DFT results

1. MnAuAg [I4mm, no. 107], (110) face, 7.1-Å-thick slab: HSE06 (remark: doubtful: it includes the strain energy of another functional's geometry) surface energy 0.90 J/m²
2. Mg6Sn5Bi [Immm, no. 71], (001) face, 14.5-Å-thick slab: r2SCAN+D3(BJ) (remark: doubtful: the cells may differ in a second way, such as a distortion that only some of them made, so their differences needn't come from the stated change) surface energy 0.66 J/m²
3. CoPdZn2 [P4/mmm, no. 123], (110) face, 8.2-Å-thick slab: GAM (remark: doubtful: it includes the strain energy of another functional's geometry) surface energy 1.34 J/m²
4. Y3CTe [Cmcm], (100) surface, 7.6 Å film: PET-MAD-S 1.6 (machine-learned potential) surface energy 1.24 J/m²
5. PtNiCu3 [Imm2, no. 44], (010) face, 7.0-Å-thick slab: r2SCAN surface energy 1.93 J/m²
6. HfVGe [P4/nmm, no. 129], (001) face, 7.2-Å-thick slab: WC (remark: doubtful: it includes the strain energy of another functional's geometry) surface energy 2.37 J/m²
7. half-Heusler MgPdSb [F-43m], (110) surface, 15.5 Å film: SevenNet-l3i5 (machine-learned potential) surface energy 0.68 J/m²
8. Zr3IrGa5 [P-62m, no. 189], (10-10) face, 11.5-Å-thick slab: PBEsol surface energy 1.63 J/m²
9. Mn3Si [Pmmn, no. 59], (100) face, 4.1-Å-thick slab: PBEsol (remark: doubtful) surface energy 2.31 J/m²
10. RhAg8 [I4/mmm], (001) surface, 4.1 Å film: PET-OMAD-S (machine-learned potential) surface energy 1.28 J/m²
11. Mn2B [Fddd, no. 70], (010) face, 3.5-Å-thick slab: r2SCAN (remark: doubtful: the reference from which the result counts may be unsound) surface energy 2.15 J/m²
12. Ti2WMoC4 [R3m, no. 160], (11-20) face, 4.6-Å-thick slab: LDA (remark: doubtful: it includes the strain energy of another functional's geometry) surface energy 3.63 J/m²
13. Sc6Zn5Sn [Cmmm, no. 65], (010) face, 14.2-Å-thick slab: HSEsol (remark: doubtful: it includes the strain energy of another functional's geometry) surface energy 1.64 J/m²
14. BaMg2Au [R3m, no. 160], (11-20) face, 9.6-Å-thick slab: HSE06 (remark: doubtful: it includes the strain energy of another functional's geometry) surface energy 0.60 J/m²
15. ZnMoN2 [P6_3mc, no. 186], (11-20) face, 5.8-Å-thick slab: SG4 (remark: doubtful: it includes the strain energy of another functional's geometry) surface energy 2.68 J/m²
16. Ca3AuIn3Ge2 [P-62m], (10-10) surface, 12.7 Å film: vdW-DF2 (remark: doubtful: it includes the strain energy of another functional's geometry) surface energy 0.52 J/m²
17. BaPb3 [R-3m], (0001) surface, 22.9 Å film: PBEsol surface energy 0.44 J/m²
18. Pd7Au3 [C2/m], (100) surface, 14.0 Å film: MACE-MPA-0 (machine-learned potential) surface energy 1.40 J/m²
19. RbKS [Pnma, no. 62], (110) face, 10.6-Å-thick slab: HSE06 surface energy 0.30 J/m²
20. FePd4 [I4/m, no. 87], (110) face, 4.3-Å-thick slab: optPBE-vdW (remark: doubtful: it includes the strain energy of another functional's geometry) surface energy 1.83 J/m²
21. Ge5S2Se2Te [R3m, no. 160], (11-20) face, 7.8-Å-thick slab: PBEsol surface energy 0.29 J/m²
22. W3B2 [P4/mbm, no. 127], (101) face, 5.6-Å-thick slab: r2SCAN surface energy 3.44 J/m²
23. Al2O3 [C2/c, no. 15], (001) face, 11.6-Å-thick slab: optPBE-vdW (remark: doubtful: it includes the strain energy of another functional's geometry) surface energy 1.55 J/m²; vs experiment: Al2O3 (phase not stated): mean surface energy 0.905 J/m² (polycrystal)
24. YSc2N3 [P4/nmm], (100) surface, 4.9 Å film: r2SCAN surface energy 2.91 J/m²
25. NaMg2InSe4 [I-42m, no. 121], (100) face, 12.5-Å-thick slab: PBEsol surface energy 0.58 J/m²
26. LaYSeS [R3m], (11-20) surface, 12.1 Å film: mBEEF (remark: doubtful: it includes the strain energy of another functional's geometry) surface energy 0.88 J/m²
27. CoPdNi2 [R3m, no. 160], (11-20) face, 5.1-Å-thick slab: PET-OMat-S (machine-learned potential) surface energy 1.99 J/m²
28. Ag3Zn3Al [P6_3/m, no. 176], (0001) face, 11.1-Å-thick slab: HSE06 (remark: doubtful: it includes the strain energy of another functional's geometry) surface energy 0.81 J/m²
29. LuPb2 [I4/mmm, no. 139], (100) face, 7.7-Å-thick slab: PET-OMAD-S (machine-learned potential) surface energy 0.74 J/m²
30. ordered Cd0.8Zn0.2Se [R3m, no. 160], (11-20) face, 4.2-Å-thick slab: r2SCAN+D3(BJ) (remark: doubtful: it includes the strain energy of another functional's geometry) surface energy 0.40 J/m²
31. VCo2NiSi5 [Imm2, no. 44], (100) face, 3.7-Å-thick slab: PBEsol surface energy 1.98 J/m²
32. IrPt2B2 [C2/m, no. 12], (100) face, 12.1-Å-thick slab: HSE06 (remark: doubtful: it includes the strain energy of another functional's geometry) surface energy 1.92 J/m²